* the gas-phase dissociation Mo(NtBu)(NH2)2⁻ → Mo(NtBu)(NH2)⁻ + NH2: ωB97M-V//ωB97X-D3(BJ) (remark: not checked against measurements) energy change on dissociation at 0 K 3.37 eV
* the gas-phase dissociation ReH4⁺ → ReH3⁺ + H: ωB97M-V//ωB97X-D3(BJ) (remark: not checked against measurements) energy change on dissociation at 0 K 2.34 eV
* gas-phase fragmentation of CrO<sub>2</sub>Br⁺ to Br⁺ and neutral CrO<sub>2</sub>: ωB97M-V//ωB97X-D3(BJ) (remark: not checked against measurements; unsure, as CCSD(T) disagrees; the double hybrid and the other functionals disagree; a ground state's spin is unsure) energy change on dissociation at 0 K 3.86 eV
* gas-phase dissociation MoCl3(NEt2)⁺ → MoCl3 + NEt2⁺ (rearranged): ωB97M-V//ωB97X-D3(BJ) (remark: not checked against measurements) energy change on dissociation at 0 K 0.39 eV